* gaseous Hf(NMe2)(OH)3, name: (dimethylamido)trihydroxohafnium: G0W0@ωB97X-D3(BJ)//ωB97X-D3(BJ) (remark: not checked against measurements) binding energy of occupied level 1 counted down from the HOMO, degenerate levels counted once 8.2 eV, binding energy of occupied level 2 counted down from the HOMO, degenerate levels counted once 11.0 eV, binding energy of occupied level 3 counted down from the HOMO, degenerate levels counted once 11.4 eV, binding energy of occupied level 4 counted down from the HOMO, degenerate levels counted once 11.6 eV, binding energy of occupied level 5 counted down from the HOMO, degenerate levels counted once 12.1 eV, binding energy of occupied level 6 counted down from the HOMO, degenerate levels counted once 12.9 eV
* gaseous ZrCl3(OiPr), name: trichloro(isopropoxo)zirconium: G0W0@ωB97X-D3(BJ)//ωB97X-D3(BJ) (remark: not checked against measurements) binding energy of occupied level 1 counted down from the HOMO, degenerate levels counted once 11.4 eV, binding energy of occupied level 2 counted down from the HOMO, degenerate levels counted once 11.6 eV, binding energy of occupied level 3 counted down from the HOMO, degenerate levels counted once 12.0 eV, binding energy of occupied level 4 counted down from the HOMO, degenerate levels counted once 12.2 eV, binding energy of occupied level 5 counted down from the HOMO, degenerate levels counted once 12.5 eV, binding energy of occupied level 6 counted down from the HOMO, degenerate levels counted once 13.0 eV
* gaseous Si(OMe)3(OEt), name: ethoxytrimethoxysilane: G0W0@ωB97X-D3(BJ)//ωB97X-D3(BJ) binding energy of occupied level 1 counted down from the HOMO, degenerate levels counted once 10.8 eV, binding energy of occupied level 2 counted down from the HOMO, degenerate levels counted once 11.0 eV, binding energy of occupied level 3 counted down from the HOMO, degenerate levels counted once 11.3 eV, binding energy of occupied level 4 counted down from the HOMO, degenerate levels counted once 11.7 eV, binding energy of occupied level 5 counted down from the HOMO, degenerate levels counted once 12.2 eV, binding energy of occupied level 6 counted down from the HOMO, degenerate levels counted once 13.5 eV
* gaseous W(CO)4(OH2), name: aquatetracarbonyltungsten: G0W0@ωB97X-D3(BJ)//ωB97X-D3(BJ) (remark: not checked against measurements) binding energy of occupied level 1 counted down from the HOMO, degenerate levels counted once 7.3 eV, binding energy of occupied level 2 counted down from the HOMO, degenerate levels counted once 7.5 eV, binding energy of occupied level 3 counted down from the HOMO, degenerate levels counted once 7.7 eV, binding energy of occupied level 4 counted down from the HOMO, degenerate levels counted once 13.3 eV, binding energy of occupied level 5 counted down from the HOMO, degenerate levels counted once 13.7 eV, binding energy of occupied level 6 counted down from the HOMO, degenerate levels counted once 14.2 eV